beta-Si$_3$N$_4$ (0001) (clean surface), surface N atom (bonded to 2 Si, and to C of the adsorbate; 0.3 Å below the adsorbate-free surface's top heavy atom; one of 2 alike) beside intact adsorbed hexafluoroacetylacetone (enol), coverage = 0.67/nm2 by r2SCAN on r2SCAN+rVV10 geometries (remark: the surface is metastable, as it has a lower form; at best metastable, as a reacted form is lower) → ground-state partial charge on N from Bader analysis -1.88 e, final-state Bader charge of N, including the core-hole charge -1.51 e, initial-state ΔBE(N 1s) range across like atoms (max − min) 0.29 eV
a-Al$_2$O$_3$ (7.2 F/nm²), N atom (bonded to 2 C and Si, and to Al of the surface; N-C 1.50 Å, N-Si 1.82 Å, N-surface Al 2.10 Å) of intact adsorbed SiMe2(NMe2)2, coverage = 0.90/nm2 by r2SCAN on r2SCAN+rVV10 geometries (remark: one small patch, and a learned potential made the glass; the surface is metastable, as it has a lower form) → ground-state partial charge on N from Bader analysis -1.54 e, final-state Bader charge of N, including the core-hole charge -1.33 e, Bader electrons gained by the adsorbate upon core-hole creation (overestimates the charge transfer) 0.11
GaN, defect pair of tin on the gallium site and beryllium on the gallium site, charge 0, atom: N with 1 Be at 1.86 Å, 2 Ga at 1.95 Å and 1 Sn at 2.03 Å, 1.9 Å from the defect by DFT (r2SCAN) → ground-state q$_{Bader}$(N) -1.68 e, defect-induced change in the Bader charge on nitrogen -0.07 e
pristine Cu(110), N atom (in H3N2; bonded to 2 H and N, and to Cu of the surface) of the adsorbed product of the step N2H4 → NHNH2* + H* (N2H4 dissociates at a bond to H), coverage = 0.93/nm2 by r2SCAN on r2SCAN+rVV10 geometries (remark: the product may have lower forms) → ground-state partial charge on N from Bader analysis -0.82 e, final-state Bader charge of N, including the core-hole charge -0.98 e, Bader electrons gained by the adsorbate upon core-hole creation (overestimates the charge transfer) 0.56
h-BN in P6$_3$/mmc, defect pair of hydrogen in an interstitial position and boron on the nitrogen site, using measured cell parameters, net charge -1 by DFT (r2SCAN) → mean Bader charge per atom for 2 N atoms lying 3.1 Å from the defect center -2.22 e, mean Bader charge per atom for 2 B atoms lying 3.3 Å from the defect center 2.22 e, Bader charge of one B atom 3.4 Å from the defect center 2.21 e
TiN(001)–monoclinic HfO$_2$(010)–TiN(001) sandwich structure, N atom (bonded to 1 N at 1.40 Å and 4 Ti at 1.99 to 2.13 Å; 2.5 Å from the defect's centre; 0.3 Å into the electrode from the electrode's outer plane) at interstitial O (2.3 Å into the electrode from the electrode's outer plane) in a stack by DFT (r2SCAN) (remark: one small model of the interface; the stack has a lower, rebuilt form; includes a wider rearrangement of the stack; atoms move off their sites) → Bader partial charge q of nitrogen (ground state) -1.08 e
clean (110) surface of InAs, N atom (in H3N2; bonded to 2 H and N, and to In of the surface) of the adsorbed product of the step N2H4 → NHNH2* + H* (N2H4 dissociates at a bond to H), coverage = 0.64/nm2 by r2SCAN on r2SCAN+rVV10 geometries (remark: the product may have lower forms) → ground-state partial charge on N from Bader analysis -0.87 e, final-state Bader charge of N, including the core-hole charge -1.00 e, Bader electrons gained by the adsorbate upon core-hole creation (overestimates the charge transfer) 0.40
wurtzite AlN in P63mc, Ga on Al's site next to Si on Al's site, charge +1 by DFT (r2SCAN) → Bader charge of one N atom 1.1 Å from the defect center -2.22 e, mean Bader charge per atom for 2 N atoms lying 2.4 Å from the defect center -2.39 e, mean Bader charge per atom for 2 N atoms lying 2.5 Å from the defect center -2.21 e, Bader charge of one Al atom 2.6 Å from the defect center 2.41 e, Bader charge of one N atom 3.2 Å from the defect center -2.39 e, Bader charge of one N atom 3.3 Å from the defect center -2.20 e
rhombohedral AlLaO$_3$ in R$\bar{3}$c, defect pair of nitrogen on the oxygen site and magnesium on the aluminum site, charge +2, atom: N with 2 O at 1.46 to 1.51 Å, 1 Al at 1.84 Å and 2 La at 2.42 to 2.66 Å, part of the defect by DFT (r2SCAN) → ground-state q$_{Bader}$(N) -0.45 e
hydroxylated wurtzite ZnO(0001) (5.6 bridging OH/nm²), N atom (bonded to 2 C and Hf, and to Zn of the surface) of intact adsorbed HfCp(NMe2)3, coverage = 0.92/nm2 by r2SCAN on r2SCAN+rVV10 geometries (remark: the slab has an unscreened polarization field; partly dissociated, with a bond stretched by over 18%; a bond of the surface opens) → ground-state partial charge on N from Bader analysis -1.23 e, final-state Bader charge of N, including the core-hole charge -1.19 e, Bader electrons gained by the adsorbate upon core-hole creation (overestimates the charge transfer) 0.23
pristine W(110), N atom (bonded to 2 C and Zr, and to W of the surface; one of 2 alike) of intact adsorbed ZrCp(NMe2)3, coverage = 0.88/nm2 by r2SCAN on r2SCAN+rVV10 geometries (remark: partly dissociated, with a bond stretched by over 18%) → ground-state partial charge on N from Bader analysis -1.29 e, final-state Bader charge of N, including the core-hole charge -1.22 e, Bader electrons gained by the adsorbate upon core-hole creation (overestimates the charge transfer) 0.65
beta-Ga$_2$O$_3$ (010) (clean surface), N atom (bonded to 2 C and Si, and to Ga of the surface; one of 2 alike) of intact adsorbed SiMe2(NMe2)2, coverage = 0.73/nm2 by r2SCAN on r2SCAN+rVV10 geometries (remark: the surface is metastable, as it has a lower form; at best metastable, as a reacted form is lower) → ground-state partial charge on N from Bader analysis -1.47 e, final-state Bader charge of N, including the core-hole charge -1.30 e, Bader electrons gained by the adsorbate upon core-hole creation (overestimates the charge transfer) 0.21, initial-state ΔBE(N 1s) range across like atoms (max − min) 0.06 eV
clean (100) surface of TiN, N atom (bonded to 2 C and Sn; N-C 1.44 Å, N-Sn 2.02 Å) of intact adsorbed Sn(NMe2)4, coverage = 0.86/nm2 by r2SCAN on r2SCAN+rVV10 geometries (remark: at best metastable, as a reacted form is lower) → ground-state partial charge on N from Bader analysis -1.34 e
hydroxylated rutile SnO$_2$(110) with surface densities of 4.7 terminal and 4.7 bridging OH per nm², N atom (in C4H12N2Sn; bonded to 2 C and Sn) of the adsorbed product of the step O-H* + O-Sn(NMe2)3* → (O)2Sn(NMe2)2* + HNMe2 (earlier: Sn(NMe2)4 binds at O-H and loses NMe2 as HNMe2), coverage = 0.78/nm2 by r2SCAN on r2SCAN+rVV10 geometries (remark: the product may have lower forms) → ground-state partial charge on N from Bader analysis -1.30 e, final-state Bader charge of N, including the core-hole charge -1.19 e, Bader electrons gained by the adsorbate upon core-hole creation (overestimates the charge transfer) 0.20
sinoite (N$_2$OSi$_2$), defect pair of carbon on the nitrogen site and carbon on the nitrogen site, net charge +2 e by DFT (r2SCAN) → mean Bader charge per atom for 2 N atoms lying 3.7 Å from the defect center -2.29 e, Bader charge of one N atom 4.0 Å from the defect center -2.30 e, Bader charge of one Si atom 4.2 Å from the defect center 3.07 e, Bader charge of one O atom 4.3 Å from the defect center -1.62 e, Bader charge of one Si atom 5.5 Å from the defect center 3.11 e, Bader charge of one N atom 6.1 Å from the defect center -2.31 e